GaAl7N8 in Cm, Li on Ga's site, an ordered alloy | DFT-HSE06 | minimum Li–N interatomic distance in charge state -1: 1.94 angstrom | off-centre displacement of the Li atom at charge -1: 0.21 angstrom | minimum Li–N interatomic distance in charge state -2: 2.01 angstrom | off-centre displacement of the Li atom at charge -2: 0.01 angstrom